First-principles data

Q: What does HSE06 give for Y4AsBi3 (No. 65)?
A: The calculated band gap is 0.00 eV.

Q: What does r2SCAN+D4 give for Ga2Sb2SeSTe4 (No. 10) (remark: doubtful)?
A: The density of states within about 0.2 eV of the Fermi level is 0.388 states/eV per atom.